Simulation summary

At the r2SCAN level, the 2p core orbital of titanium in TiW3 (Fm-3m, cubic) (reference: titanium, in space group 194) shows a binding energy relative to the Fermi level of 453.12 eV, a core-level binding energy shift of -0.68 eV, an initial-state component of the XPS chemical shift of -0.92 eV and a final-state part of the XPS binding energy shift of 0.25 eV.